DFT results

Task: estimate the DFT (PBEsol) result for FeMnO3 (P21/m) (at 4 GPa).
Answer: total magnetic moment per atom 1.40 Bohr magnetons per atom

Q: What does B1WC give for CdCoAl4O8 (F-43m)?
A: The total magnetic moment per atom is 0.21 Bohr magnetons per atom.

Q: What does WC give for alpha-iron sesquioxide (No. 167)?
A: The total magnetic moment per atom is 1.43 Bohr magnetons per atom.
In the lab, Fe2O3 (R-3c) shows a saturation moment per atom of 0.002 μB (α (hematite), in a saturating field, along perpendicular to [111], weak ferromagnetic moment of canted antiferromagnet).

Q: What does OFR2 give for W3CoNi4 (No. 123) (lattice fixed to that of Fe3CoNi4)?
A: The total magnetic moment per atom is 0.28 Bohr magnetons per atom.

Task: estimate the DFT (PBEsol) result for Fe3Ni2 (No. 123) (uniaxial strain ∥ [100]: +1.6%, transverse dimensions constant).
Answer: total magnetic moment per atom 1.72 Bohr magnetons per atom
When unstrained Fe0.6Ni0.4 (alloy, Fm-3m) is measured, the saturation moment per atom is 1.82 μB.

Q: What does DFT (PBEsol) give for Mn4CoIr3 (I4/mmm)?
A: The total magnetic moment per atom is 1.97 Bohr magnetons per atom.

Q: What does optB88-vdW give for FeCo4Pt (No. 191)?
A: The total magnetic moment per atom is 1.62 Bohr magnetons per atom.

Task: estimate the DFT (r2SCAN) result for Fe3CoPdMn (No. 156) (under 5 GPa pressure).
Answer: total magnetic moment per atom 2.37 Bohr magnetons per atom

Task: estimate the DFT (PBEsol) result for TiTaFeIr (F-43m).
Answer: total magnetic moment per atom 0.38 Bohr magnetons per atom

Q: What does DFT (PBEsol) give for Co5Te8 (No. 12)?
A: The total magnetic moment per atom is 0.09 Bohr magnetons per atom.

Task: estimate the MS-PBEl result for SnReSSe3 (No. 6).
Answer: total magnetic moment per atom 0.18 Bohr magnetons per atom

Q: What does SCAN0 give for LiTbNiSn (No. 216)?
A: The total magnetic moment per atom is 1.50 Bohr magnetons per atom.

Task: estimate the DFT (r2SCAN) result for Li7Mn5O12 (No. 10) (-1% (100) biaxial strain) (remark: doubtful: the run may have ended in a false, metastable or unconverged electronic or spin state).
Answer: total magnetic moment per atom 0.75 Bohr magnetons per atom

Q: What does DFT (PBEsol) give for Ni8In (No. 139) (ferromagnetic (001) planes stacked antiferromagnetically)?
A: The total magnetic moment per atom is 0.00 Bohr magnetons per atom.

Task: estimate the DFT (PBEsol) result for U3O8 (uranium(V,VI) oxide) (No. 65) (initial space group Cmmm).
Answer: total magnetic moment per atom 0.18 Bohr magnetons per atom

Q: What does optPBE-vdW give for Nb2Cr3Fe (R-3m)?
A: The total magnetic moment per atom is 0.21 Bohr magnetons per atom.